DFT results

YMoO₃ (Pnma, No. 62) | r²SCAN (remark: not the ground state) | net magnetic moment 0.6 μB per atom